a free-standing (101) film of 8 cation layers cut from polar orthorhombic (Pca21) Hf0.5Zr0.5O2, polar axis c, Hf and Zr in alternate planes, with 1 HCl taken up on each face per 37 Å² cell | r²SCAN+rVV10 (remark: not checked against measurements; it may have no barrier to the lower form; sensitive to the arrangement of H; only metastable; the k-mesh can miss a band edge) | bulk-referenced electron affinity (positive polarization face): 2.63 eV | electron affinity from the bulk CBM at the negative polar surface: 4.56 eV